DFT results

RhRbCs2O6 in No. 225 by r2SCAN meta-GGA (remark: doubtful) → mean distance to the nearest neighbour 2.222 Å, mean distance from the Rh site to its 6 nearest neighbours 1.853 Å
CuMnSc2Si4 in No. 38 by SevenNet-l3i5 (machine-learned potential) → lowest optical phonon at the zone centre (negative if imaginary) 70.53 cm⁻¹